Ti<sub>3</sub>VC<sub>2</sub>Si<sub>2</sub> [P3m1] by HSE06 -> ΔH<sub>f</sub> -0.84 eV per atom
TiTa<sub>2</sub>Nb<sub>5</sub> [I4/mmm] by PET-OMat-S (machine-learned potential) -> ΔH<sub>f</sub> 0.02 eV per atom